* O3-NaCrO2: PBEsol (remark: not the ground state) hole effective mass mh* harmonically averaged over directions 3.924 m_0, maximum local spin moment 2.827 μB
* MnOBr, sheet: PBEsol average DOS within approximately ±0.2 eV of the Fermi level 0.360 states/eV per atom, spin polarisation in the vicinity of the Fermi level 99.38 %, maximum local spin moment 3.703 μB